Computed values

Task: estimate the r²SCAN+rVV10 result for PH3 adsorbed on Ge(100)-(2×1):H with one H per dimer atom (1.28 nm² cell).
Answer: nearest-neighbor distance from the molecule's P to surface H 2.92 Å

Q: What does r²SCAN+rVV10 give for PH3 adsorbed on Si(110), with one H on each top Si atom (1.25 nm² cell)?
A: The nearest-neighbor distance from the molecule's P to surface H is 3.00 Å.